Calculated properties

Calculations on Ir6Te3S in R3 with OFR2 (remark: doubtful: it includes the strain energy of another functional's geometry) yield an energy relative to the composition-weighted average of Ir3Te2 and Ir3S2 in their R32 forms of 26.18 meV atom⁻¹.